Calculated properties

With r²SCAN, we obtain for the V_Mo–P complex in tetragonal molybdenum disilicide in I4/mmm, tetragonal (P with 7 Si and 1 Mo neighbors) (remark: not checked against measurements) a binding energy of interstitial P to the vacancy (positive if they attract, without zero-point energy) of 3.82 eV and a binding energy of interstitial P to the vacancy (positive if they attract, with zero-point energy) of 3.85 eV.